DFT results

Crystal	Symmetry	System	Functional	Remark	Result
HfVS4	P-3m1	Fe substituting for V, 1 in 4	LDA	-	density of states within about 0.4 eV of the Fermi level 0.505 states/eV per atom; spin polarisation near the Fermi level 13.67 %; net spin moment of the cell 4.775 μB; largest spin moment on one atom 2.077 μB
Hf$_{2}$Zr$_{3}$Al	R32	Sc$_{\mathrm{Hf}}$ defect, 1 in 8	GGA-PBE	-	density of states within about 0.4 eV of the Fermi level 0.951 states/eV per atom
Ge2SbAuTe5	P3m1	-	LDA	-	density of states within about 0.4 eV of the Fermi level 0.516 states/eV per atom
ZrSeTe	P3m1	-	SCAN	-	density of states within about 0.4 eV of the Fermi level 0.148 states/eV per atom
HfZr2N3	I4/mmm	-	GGA-PBE	-	density of states within about 0.4 eV of the Fermi level 0.325 states/eV per atom
NbS$_{2}$	P6$_{3}$/mmc	neutral N$_{\mathrm{i}}$ defect, 24-atom cell	GFN1-xTB (tight binding)	-	density of states within about 0.4 eV of the Fermi level 0.717 states/eV per atom
SrCa$_{5}$	C2/m	Hf$_{\mathrm{Sr}}$ defect, 1 in 6	r²SCAN	-	density of states within about 0.4 eV of the Fermi level 1.172 states/eV per atom
MgVAs$_{2}$	P6$_{3}$/mmc	Au$_{\mathrm{Mg}}$ defect, 1 in 8	GGA-PBE	-	density of states within about 0.4 eV of the Fermi level 0.424 states/eV per atom; spin polarisation near the Fermi level -3.09 %; net spin moment of the cell 6.686 μB; largest spin moment on one atom 0.903 μB
SnGe$_{2}$	P3m1	Si$_{\mathrm{Ge}}$ defect (next to 4 Sn), 1 in 16	GGA-PBE	-	density of states within about 0.4 eV of the Fermi level 0.089 states/eV per atom
HfZrWMo$_{3}$	R3m	Fe$_{\mathrm{Mo}}$ defect, 1 in 12	r²SCAN	-	density of states within about 0.4 eV of the Fermi level 0.571 states/eV per atom; spin polarisation near the Fermi level 10.37 %; net spin moment of the cell 1.233 μB
Sn$_{3}$Ge	Cc	-	GGA-PBE	-	density of states within about 0.4 eV of the Fermi level 0.282 states/eV per atom
Mo$_{6}$IrPt	Pm-3	Ni$_{\mathrm{Pt}}$ defect, 1 in 4	AM05	doubtful: the average over energy may be far from the value at the Fermi level itself, and can even change the other way	density of states within about 0.4 eV of the Fermi level 1.095 states/eV per atom